Computed values

NbSnS₃Se in P3m1; r2SCAN+rVV10; average DOS within approximately ±0.4 eV of the Fermi level 0.342 states/eV per atom
Ti₃HfCN₃ in P4/mmm; DFT (PBE); average DOS within approximately ±0.4 eV of the Fermi level 0.394 states/eV per atom